Computed values

We ran PET-OMAD-S (machine-learned potential) on NaAg3C4N4S4 [P1] and found that its formation energy is 0.1 eV per atom.
We ran r2SCAN on YSbS [Pmmn] (on the lattice of YAsS) and found that its D(E) averaged from about 0.4 eV below to about 0.4 eV above EF is 0.073 states/eV per atom.
When hexagonal calcium zinc germanide (CaZnGe) [P6₃/mmc, No. 194] is calculated with r2SCAN, the formation energy is -0.6 eV per atom.
We ran HSE06 on rhombohedral LiCdSeH [R3̄m, No. 166] (in the unit cell of LiZnSeH) and found that its average nearest-neighbor distance is 2.150 Å and its average Cd-site bond length (first coordination sphere) is 1.757 Å.
When Ta5Nb4 [Fmmm] is calculated with optB88-vdW, the D(E) averaged from about 0.2 eV below to about 0.2 eV above EF is 1.427 states/eV per atom.
When C2Cl3N [Cmc21] (at 3 GPa) is calculated with HSE06+D3, the effective mass of electrons is 1.11 m_e.
We ran PBEsol on monoclinic silver gold antimonide (Ag₂AuSb₄) [C2/m, No. 12] (in the unit cell of Ag₂AuIn₄) and found that its K0 is 106 GPa.
When rhombohedral V-Co-Al compound VCo₅Al₂ [R3̄m, No. 166] is calculated with HSE06 (remark: doubtful: it includes the strain energy of another functional's geometry), the formation energy is -0.2 eV per atom.
We ran r2SCAN on inverse Heusler Mn₂CoAl [F4̄3m, No. 216] (remark: doubtful) and found that its formation energy is -0.2 eV per atom.
We ran PBEsol on orthorhombic Ta-Ag compound TaAg₂ [Immm, No. 71] and found that its Fermi-surface average of vF is 4.583 10⁵ m/s, its G_Hill is 51.21 GPa, its aggregate Young's modulus Y (VRH) is 139.5 GPa, its VRH Poisson's ratio is 0.362, its longitudinal wave velocity of the polycrystalline aggregate is 4.238 km s⁻¹ and its transverse sound velocity vt of the polycrystalline aggregate is 1.972 km s⁻¹.
We ran r2SCAN on monoclinic cesium telluride (Cs₂Te₅) [C2/m, No. 12] (in the unit cell of Rb₂Te₅) and found that its calculated band gap Eg is 0.6 eV.
We ran PBEsol on trigonal Nb-Co-Ni-Ta compound Nb₂Co₈NiTa [P3m1, No. 156] and found that its formation energy is -0.2 eV per atom.
We ran HSE06 on Sc5SeS4 [Immm] (-1% uniaxial strain along [100]) and found that its D(E) averaged from about 0.2 eV below to about 0.2 eV above EF is 0.439 states/eV per atom, its strain energy is 0.478 meV atom⁻¹ and its applied uniaxial stress (σ > 0 for tension) is -0.856 GPa.
We ran PBEsol on monoclinic MgAg₂SiSSe₃ [Cm, No. 8] and found that its formation energy is -0.5 eV per atom.
We ran r2SCAN on monoclinic Ni-Au compound Ni₃Au₈ [C2/m, No. 12] and found that its mean bond length between the Ni site and its 12 nearest neighbours is 2.803 Å.
We ran r2SCAN on PbSi5 [Fmm2] (-3% uniaxial strain along [100], other dimensions held) and found that its calculated band gap Eg is 0.0 eV.
We ran PBEsol on gamma-trisilicon tetranitride (-0.8% [110] uniaxial strain) and found that its strain energy is 1.091 meV atom⁻¹ and its applied uniaxial stress (σ > 0 for tension) is -5.114 GPa.
When MnVSe3 [P21/m] (+0.75% biaxial strain in the (001) plane) is calculated with HSE12s, the largest atomic spin magnetic moment is 4.245 μ_B.
When MnCu2Ga [Fm-3m] (started as Fm-3m) is calculated with PBEsol, the lowest q = 0 optical phonon frequency ν_opt (minus sign if imaginary) is 157.9 cm-1.
We ran r2SCAN+rVV10 on cubic Nb-Ni compound Nb₇Ni [Im3̄m, No. 229] (in the unit cell of V₇Ni) and found that its magnetic moment is 0.0 μ_B/atom.
When monoclinic W₂Mo₂P₅As₃ [Cm, No. 8] is calculated with r2SCAN, the formation energy is -0.3 eV per atom.
We ran PBEsol on tetragonal Fe-Ga-Zn compound Fe₃GaZn₂ [P4/mmm, No. 123] (remark: doubtful) and found that its D(E) averaged from about 0.2 eV below to about 0.2 eV above EF is 0.875 states/eV per atom, its spin polarization around the Fermi energy is -57.87 %, its MAE (positive for easy axis) is -0.005 meV atom⁻¹ and its MCA energy density (+ easy axis, − easy plane) is -0.072 MJ/m³.
When orthorhombic Li₃AsSSe₃ [Amm2, No. 38] (42% unlike-species pairs, Cm ordering) is calculated with r2SCAN, the density ρ is 3.250 g/cm³, the average nearest-neighbor distance is 2.341 Å, the cell parameter a is 8.206 Å, the b-axis lattice constant is 7.973 Å and the c is 11.39 Å.
When monoclinic silver copper selenide (AgCuSe₆) [C2/m, No. 12] (+2% (100) biaxial strain, out-of-plane dimension fixed) is calculated with r2SCAN+rVV10, the D(E) averaged from about 0.2 eV below to about 0.2 eV above EF is 0.329 states/eV per atom, the strain energy is 3.804 meV atom⁻¹ and the half-trace of the in-plane stress tensor (compression negative) is 1.247 GPa.